Simulation summary

r²SCAN+rVV10 predicts that VSn<sub>2</sub>PtSe<sub>8</sub> in P3m1 (+1.6% [0001] uniaxial strain, lateral dimensions fixed) has a net magnetization of 0.10 μB/atom.
rVV10 gives MnRu<sub>2</sub>As in P4/mmm (parallel magnetic moments) a net magnetization of 0.92 μB/atom.
MS-B86bl predicts that SrMoF6 in Fm-3m has a net magnetization of 0.25 μB/atom.
r²SCAN+rVV10 predicts that CrRu2Pt6 in C2/m (remark: not the ground state; doubtful) has a net magnetization of 0.05 μB/atom.
vdW-DF2 gives MnFe4Co4Ni in P4mm (+3% uniaxial strain along [110]) a net magnetization of 1.56 μB/atom.
DFT-HSE06 predicts that Sc4RhCo2Cd in R-3m has a net magnetization of 0.27 μB/atom.
PBEsol+SOC predicts that CrN in I4/mmm has a net magnetization of 0.00 μB/atom.
DFT-HSE06 predicts that Cu2MnGeSe4 in Pmn21 has a net magnetization of 0.62 μB/atom.
DFT (LDA) predicts that SrMnP in P4/nmm (under 4.5 GPa) has a net magnetization of 0.48 μB/atom.
GAM predicts that Ta<sub>2</sub>Re<sub>2</sub>Se<sub>5</sub>Te<sub>3</sub> in P3m1 has a net magnetization of 0.07 μB/atom.
DFT-PBEsol predicts that CrFePt6 in No. 123 has a net magnetization of 0.89 μB/atom.
DFT-PBEsol gives Sr2FeCrSe6 in Fm-3m (at 4 GPa) a net magnetization of 0.57 μB/atom.
DFT-HSE06 predicts that MnAu5 in Amm2 has a net magnetization of 0.00 μB/atom.
DFT-PBEsol gives Ru<sub>3</sub>Co<sub>4</sub>Sn<sub>2</sub> in P-3m1 (remark: not the ground state) a net magnetization of 0.33 μB/atom.
DFT-HSE06 predicts that Cu<sub>4</sub>As<sub>6</sub>N<sub>12</sub>O in I-43m (under 6 GPa) has a net magnetization of 0.17 μB/atom.
DFT (LDA) predicts that MoCu<sub>3</sub>S<sub>4</sub> in P-43m (constrained to the MoCu<sub>3</sub>Se<sub>4</sub> lattice) has a net magnetization of 0.04 μB/atom.